Simulation summary

Calculations on a neutral Hf-on-Zr antisite (site 1 of 2) in HfZr3O8 [Amm2] (24-atom cell) with PBEsol yield a mean outward shift of the defect site's first shell of neighbours of -0.019 Å and a largest shift of a host atom of 0.020 Å. Calculations on a V_{Li}⁰ center (11-fold site) in hexagonal lithium bismuthide (Li3Bi) [P63/mmc] (calculated in a cell of 24 atoms) with PBEsol yield a mean outward shift of the defect site's first shell of neighbours of -0.089 Å and a largest shift of a host atom of 0.388 Å. With PBE+D3(BJ), we obtain for a V_{S}⁰ center in trigonal Sn2SSe2Te [P3m1] (calculated in a cell of 24 atoms) a mean outward shift of the defect site's first shell of neighbours of -0.372 Å and a largest shift of a host atom of 1.502 Å. Calculations on a La_{Y}⁰ center (next to 12 Al, 2 La and 2 Y) in tetragonal Al8Y3La [P-4m2] (calculated in a cell of 24 atoms) with PBE yield a mean outward shift of the defect site's first shell of neighbours of 0.025 Å and a largest shift of a host atom of 0.055 Å. With LDA, we obtain for a V_{Mo}⁰ center in orthorhombic MoTi [Cmmm] (calculated in a cell of 32 atoms) (remark: doubtful: a label or description may not fit the structure that was computed) a mean outward shift of the defect site's first shell of neighbours of -0.021 Å. With r2SCAN, we obtain for a V_{Mg}⁰ center in spinel magnesium thioaluminate (calculated in a cell of 28 atoms) a mean outward shift of the defect site's first shell of neighbours of 0.067 Å and a largest shift of a host atom of 0.096 Å. Calculations on a Bi_{Pt}⁰ center in half-Heusler BiPtLu (calculated in a cell of 24 atoms) with LDA yield a mean outward shift of the defect site's first shell of neighbours of 0.213 Å and a largest shift of a host atom of 0.247 Å. Calculations on a neutral K vacancy (site 1 of 3) in K6Si2O7 [P21/c] (30-atom cell) with PBE yield a mean outward shift of the defect site's first shell of neighbours of 0.165 Å and a largest shift of a host atom of 0.513 Å.